| Compound | Space group | Method | Remark | Formation enthalpy [eV/atom] |
|---|---|---|---|---|
| Zr4PdZn | Cmmm, #65 | r2SCAN+SOC | - | -0.35 |
| TaVO5 | P-1, #2 | DFT-PBEsol | - | -2.57 |
| Ag2HgSnS2TeSe | Cm, #8 | optB88-vdW | - | -0.22 |
| Mg5Y3 | I4/mmm, #139 | DFT-HSE06 | doubtful: it includes the strain energy of another functional's geometry | -0.12 |
| Sc6BiSb2S3 | C2/m | DFT-HSE06 | - | -1.47 |
| Ti2CoNi3Al6 | I4mm | DFT (LDA) | doubtful: it includes the strain energy of another functional's geometry | -0.60 |
| ScInTeS5 | P1, #1 | PET-MAD-S 1.6 (machine-learned potential) | - | -0.81 |
| VAlC2 | P3m1 | optB88-vdW | - | -0.04 |
| Pt5In | P-62m | DFT-PBEsol | - | -0.19 |
| Mg2Sn3O8 | C2/m, #12 | DFT-r2SCAN | - | -2.12 |
| Al5Bi2As2Sb | R3m, #160 | rSCAN | doubtful: it includes the strain energy of another functional's geometry | -0.24 |
| Ta2AgCu5 | P4/mmm | DFT-PBEsol | - | 0.15 |
| CoInSn4 | P4/mmm | LAK | - | 0.27 |
| Cu2ZnAsS4 | I-42m, #121 | rev-vdW-DF2 | doubtful: it includes the strain energy of another functional's geometry | -0.37 |
| CuHg2GaSe4 | I-4, #82 | DFT-HSE06 | doubtful: it includes the strain energy of another functional's geometry | -0.47 |
| Zr2Ge | I4/mcm, #140 | BEEF-vdW | - | -0.72 |